DFT results

## tetragonal YSi₂ (001) on top of trigonal BaMg₂P₂ (101̄1)
r2SCAN+rVV10 with HSE06 band edges results
remark: this method failed a lab check: a barrier's change between two metals on one substrate
barrier height ΦBn: 0.404 eV
barrier height ΦBp: 1.35 eV

## Fm-3m Ag(110) on Pbam Bi2Al4O9(100)
r2SCAN+rVV10 with HSE06 band edges results
remark: this method failed a lab check: a barrier's change between two metals on one substrate
barrier height ΦBn: 1.25 eV
barrier height ΦBp: 2.61 eV

## face-centered cubic Au (100) on top of monoclinic Ba₂ZnO₃ (001), fit 2
r2SCAN+rVV10 with HSE06 band edges results
remark: this method failed a lab check: a barrier's change between two metals on one substrate
barrier height ΦBn: 2.31 eV
barrier height ΦBp: 2.16 eV

## MoSi₂/Si (001) Schottky junction
r2SCAN with HSE06 band edges results
remark: this method failed a lab check: a barrier's change between two nitrides or other such compounds on Si or Ge
barrier height ΦBn: 0.634 eV
barrier height ΦBp: 0.485 eV
expt.: MoSi2 on Si: Schottky barrier for electrons = 0.55 eV (n-type), Schottky barrier for holes = 0.55 eV (p-type)

## HfGe₂/Ge (111) Schottky junction
r2SCAN with HSE06 band edges results
barrier height ΦBn: 0.499 eV
barrier height ΦBp: 0.154 eV

## a-Zn₀.₆B₀.₄O₁.₂ deposited on 4H-SiC
r2SCAN with hybrid band edges results
remark: a learned potential made the glass; this method failed a lab check: barrier for electrons
conduction band offset (CBO, the insulator relative to the semiconductor): 0.192 eV

## monoclinic TaSb₂ (101̄) on top of cubic Rb₂O (100)
r2SCAN+rVV10 with HSE06 band edges results
remark: this method failed a lab check: a barrier's change between two metals on one substrate
barrier height ΦBn: 2.15 eV
barrier height ΦBp: 0.601 eV

## In (101)/Al-terminated LiAlO₂ (101) (γ-LiAlO2 type) interface
r2SCAN+rVV10 with HSE06 band edges results
barrier height ΦBn: 2.89 eV